compound & symmetry & case & method & remark & result \\
\hline
ZnMgO$_{2}$ & P$\bar{6}$m2, hexagonal & +2.4% strain along [1$\bar{1}$00], no Poisson relaxation & rigid-ion Morse (force field) & - & E(ε) − E(0) 3.607 meV atom⁻¹; uniaxial normal stress (compression negative) 4.293 GPa \\
ZnMgSSe & Cc, monoclinic & - & r2SCAN+D3(BJ)-ATM & doubtful: it includes the strain energy of another functional's geometry & E$_{f}$ -1.2 eV atom⁻¹ \\